Formula & Symmetry & Functional & Result \\
\hline
TiTaCuAu & P4mm & r2SCAN & plasma energy ħω_p 3.33 eV; rms Fermi velocity ⟨v_F²⟩^(1/2) 4.15 ×10⁵ m/s; ρ$_{0}$ × λ 19.5 ×10⁻¹⁶ Ω m²; minimum plasma frequency 1.67 eV; Drude plasma energy (maximum over directions) 3.91 eV; resistivity × MFP along the best axis 14.2 ×10⁻¹⁶ Ω m² \\
C$_{6}$H$_{2}$Cl$_{3}$NO$_{2}$ & P$\bar{1}$ & r²SCAN+rVV10 & average QTAIM charge of C 0.13 e; average QTAIM charge of H 0.16 e; average QTAIM charge of O -0.48 e; average QTAIM charge of N 0.38 e; average QTAIM charge of Cl -0.17 e \\
Y3Zr3IrTe2 & P-62m & r2SCAN & Zr–Ir nearest-neighbor distance 2.72 Å; Y–Te nearest-neighbor distance 3.15 Å \\
Ce$_{4}$N$_{2}$Te$_{2}$S & C2/m & r2SCAN & number of 5s electrons per tellurium atom in filled states 1.7; centre of gravity of the occupied Te 5s states with respect to the Fermi energy -11.32 eV; number of 5p electrons per tellurium atom in filled states 4.6; centre of gravity of the occupied Te 5p states with respect to the Fermi energy -2.88 eV; number of 3p electrons per sulfur atom in filled states 4.6; centre of gravity of the occupied S 3p states with respect to the Fermi energy -4.27 eV \\
Ca$_{2}$Ni$_{3}$IrP$_{4}$ & P$\bar{4}$m2 & r2SCAN & Ni–P nearest-neighbor distance 2.26 Å; Ir–P nearest-neighbor distance 2.38 Å; Ca–P nearest-neighbor distance 2.99 Å \\
Mo$_{3}$FeNiN & P2$_{1}$3 & r2SCAN & Mo–N nearest-neighbor distance 2.09 Å; Fe–Ni nearest-neighbor distance 2.47 Å \\
BaMgAl$_{3}$ & I$\bar{4}$m2 & r2SCAN & CIE L* 79; colour parameter a* 2; color parameter b* -4; chroma in the CIE L*a*b* colour space 4 \\
BaCa$_{2}$AgF$_{8}$ & P$\bar{1}$ & r2SCAN & VBM offset between the two spin channels 0.16 eV; conduction band edge splitting ΔE$_{c}$ between spin channels 4.12 eV \\